compound & system & functional & remark & transition-state energy referenced to the vapor-phase reactant [eV] \\
\hline
MoH2Cp2* → MoH2(Cp)* + (Cp)* on Mo(110) at an O precoverage of 11.4 nm⁻² & A = 1.75 nm² & r2SCAN+rVV10//rev-vdW-DF2 & the same calculation in rev-vdW-DF2 missed its lab check on clean surfaces' barriers; the layer has a lower arrangement that the search missed; the barrier may be far too high, as the path may not begin at the reactant's lowest pose; the saddle has no imaginary mode on a rigid slab; the layer rearranges into a higher form than its reference, and a lower one may exist & -1.86 \\